{"formula": "BaCuRuAs2", "sg": "I-4m2", "case": "+3% uniaxial strain along [001]", "xc": "GGA-PBEsol", "DOS near EF (about ±0.2 eV) [states/eV per atom]": 0.774}
{"formula": "SrCaHfRuO₆", "sg": "F4̄3m, no. 216", "xc": "r²SCAN", "DOS near EF (about ±0.2 eV) [states/eV per atom]": 0.256, "spin polarization near the Fermi level [%]": -100, "maximum atom-resolved spin moment [μ_B]": 1.486}